DFT results

formula & symmetry & case & method & remark & result \\
\hline
Bi2CaZn2 & P-3m1 & - & DFT (PBEsol) & - & formation enthalpy -0.26 eV atom⁻¹ \\
SSe3W2 & Pmm2 & neutral S vacancy, calculated in a cell of 24 atoms & DFT-LDA & - & calculated maximum bandgap in the neighbourhood of the Fermi energy 0.299 eV; calculated electronic gap between occupied and empty levels 0.299 eV \\
CrNb2Ru(110) slab & P4/mmm & 6.6-Å-thick slab & r2SCAN meta-GGA & - & average nearest-neighbor distance 2.648 Å; slab thickness between the outermost nuclei 4.542 Å; minimum distance between any two atoms 2.571 Å \\
Cd2PbSe4Zn(010) slab & Cm & 6.4-Å-thick slab & r2SCAN+SOC & doubtful: it includes the strain energy of another functional's geometry & surface energy per unit area 0.23 J m⁻² \\
GaSn3Sr2Zn4 & P-4m2 & Bi at the Sn position (4-fold site), site fraction 1/12 & DFT (PBEsol) & - & electronic DOS in a window of about ±0.4 eV centered on the Fermi energy 0.246 states/eV per atom \\
Ge2O7SrZr & C2 & Cl at the O position (site 3 of 4), site fraction 1/21 & BLYP & - & total spin magnetic moment of the cell 1 μB; maximum local spin moment 0.268 μB \\
MgAl2Se4 & I-42m & P substituting for Se, 1 in 20 & r2SCAN meta-GGA & - & lattice parameter a 5.448 Å; lattice parameter c 11.92 Å; ⟨d⟩ from the doped site to its 3 NNs 2.409 Å; volume change per atom -0.049 % \\
AlGaHf(001) slab & P4/nmm & 7.0-Å-thick slab & r2SCAN meta-GGA & - & work function φ 4.06 eV \\
C4NbSi3 & Pm & N at the C position (site 1 of 8), site fraction 1/16 & mBEEF & doubtful: it includes the strain energy of another functional's geometry & ΔE_sub -1.59 eV \\
GdAlO3 & Imma & neutral O vacancy (5-fold site), 40-atom cell & r2SCAN meta-GGA & - & total spin magnetic moment of the cell 56 μB; maximum local spin moment 6.970 μB \\
NiO2Te & R-3m & neutral Te-on-Ni antisite defect, calculated in a cell of 32 atoms & HSE06 hybrid DFT & doubtful & total spin magnetic moment of the cell 1.333 μB \\
Pb4SSe3(010) slab & C2/m & 10.7-Å-thick slab & HSE06 hybrid DFT & - & electron affinity χ 4.00 eV \\
AsCoO6Sr & P312 & neutral F in an interstitial position, calculated in a cell of 27 atoms & r2SCAN meta-GGA & - & total spin magnetic moment of the cell 3 μB; maximum local spin moment 1.213 μB \\
Al6Hf2ScZr & C2 & - & vdW-DF3-opt2 & - & electronic DOS in a window of about ±0.4 eV centered on the Fermi energy 0.636 states/eV per atom \\
AlPt5(10-10) slab & P-62m & 12.4-Å-thick slab & WC & - & work function φ 5.31 eV \\
BS2Se3Y6(010) slab & C2/m & 17.6-Å-thick slab & r2SCAN meta-GGA & - & electronic DOS in a window of about ±0.2 eV centered on the Fermi energy 0.397 states/eV per atom \\
ZrNi2Si2 & I4/mmm & Y substituting for Zr, 1 in 5 & HSE06 hybrid DFT & - & electronic DOS in a window of about ±0.4 eV centered on the Fermi energy 0.379 states/eV per atom \\
IKO3(010) slab & P21/m & 6.4-Å-thick slab & DFT (PBEsol) & - & electron affinity χ 2.64 eV \\
BaCa2N4SrZn2 & Amm2 & - & r2SCAN+SOC & doubtful & harmonic average of the effective mass of holes over crystal directions 0.816 m₀ \\
AlLiMoOs(110) slab & F-43m & 8.5-Å-thick slab & HSE06 hybrid DFT & doubtful: it includes the strain energy of another functional's geometry & surface energy per unit area 2.59 J m⁻² \\
Ge4SiSn & Pm & neutral Sn vacancy (next to 4 Ge), calculated in a cell of 24 atoms & r2SCAN meta-GGA & - & mean outward NN displacement Δr around the defect -0.170 Å; largest atomic shift in the host crystal 0.574 Å \\
AgInPdZn(110) slab & F-43m & 4.5-Å-thick slab & GAM & - & surface energy per unit area 0.75 J m⁻² \\
Al3Ga2Zr(001) slab & C2/c & 7.8-Å-thick slab & DFT-LDA & - & electronic DOS in a window of about ±0.2 eV centered on the Fermi energy 0.338 states/eV per atom \\
AlMgY2 & P4/mmm & - & r2SCAN+D3(BJ)+SOC & - & electronic DOS in a window of about ±0.4 eV centered on the Fermi energy 0.652 states/eV per atom \\